[r2SCAN+rVV10] Mg single atom on defective free-standing 1H-WSe₂ monolayer with a seven-atom vacancy (1 W + its 6 Se neighbours) (remark: not checked against measurements; the empty opening is metastable; the atom falls into the opening, which then holds it; leaving the opening costs more): energy barrier for passing through the monolayer from the landing site = 0.00 eV
[HSE06+rVV10 on r2SCAN+rVV10 geometries] one Al atom on free-standing monolayer 1H-MoS₂ with one S vacancy in the top face, under 2% biaxial tensile strain (remark: not checked against measurements; assumes that the spin changes freely): top-to-bottom penetration barrier (E_b) from the as-landed adsorbed state = 2.94 eV, energy barrier for penetration through the sheet from below, measured from the landing site = 2.27 eV
[rev-vdW-DF2 on r2SCAN+rVV10 geometries] one sodium atom on a free-standing graphene sheet with a double-vacancy defect (remark: not checked against measurements): energy barrier for passing through the monolayer from the landing site = 4.53 eV
[rev-vdW-DF2 on r2SCAN+rVV10 geometries] one Cu atom on suspended single-layer 1H-MoS₂ with one O substituting for S on the upper side (remark: not checked against measurements): top-to-bottom penetration barrier (E_b) from the as-landed adsorbed state = 4.41 eV, energy barrier for penetration through the sheet from below, measured from the landing site = 4.47 eV
[rev-vdW-DF2 on r2SCAN+rVV10 geometries] Al adatom on a free-standing 1H-MoSe₂ monolayer with two neighbouring V_Se2 column vacancies, top and bottom Se missing in each (remark: not checked against measurements; a trap on the path costs more to leave; leaving the opening costs more; this method shows no barrier at that structure): energy barrier for passing through the monolayer from the landing site = -0.05 eV
[rev-vdW-DF2 on r2SCAN+rVV10 geometries] single In atom on freestanding pristine graphene (remark: not checked against measurements): energy barrier for passing through the monolayer from the landing site = 11.85 eV
[r2SCAN+rVV10] one Cr atom on defect-free freestanding single-layer 1T-PtS₂ (remark: not checked against measurements; a trap on the path costs more to leave; assumes that the spin changes freely): energy barrier for passing through the monolayer from the landing site = 1.58 eV
[RPBE on r2SCAN+rVV10 geometries] one Ir atom on defect-free freestanding single-layer 1T-SnS₂ (remark: not checked against measurements): energy barrier for passing through the monolayer from the landing site = 1.86 eV